* Hf2ZrS3Se3, nanosheet, +0.5% uniaxial strain along the shortest lattice vector: HSE06@PBE electron affinity 4.70 eV
* Mg2GaAl3O8 (C2/m): PBEsol+D3 (remark: doubtful: it includes the strain energy of another functional's geometry) formation energy -2.84 eV/atom
* Cd2SSe (C2/m), +1.5% isotropic strain within the (100) plane: WC (remark: doubtful: the gap is so narrow that the bands may be crossed or inverted) calculated lowest direct bandgap 0.230 eV
* Si2GeO6 (C222): optB88-vdW calculated energy band gap 4.59 eV
* InAlSb2 (P-4m2), +0.5% isotropic strain within the (001) plane: PBEsol unit cell dimension a 4.504 Å, c-axis length 6.288 Å, D_calc 5.017 g/cm³, average nearest-neighbor distance ⟨d_NN⟩ 2.718 Å, shortest center-to-vertex distance in the Al coordination polyhedron 2.688 Å, maximum first-shell bond length around aluminum 2.688 Å
* Ba2ZrPbO6 (P4/mmm), at 2.5 gigapascals: LDA volume per atom 14.6 Å³ per atom
* Mo2S3Se (P-3m1), P-3m1 order with 5% unlike pairs: MACE-MPA-0+D3(BJ) (machine-learned potential) volume per atom 18.4 Å³ per atom
* Cd3S2Se (P-3m1): LDA (remark: doubtful) mean density of states in a window of roughly ±0.2 eV centred on E_F 0.148 states/eV per atom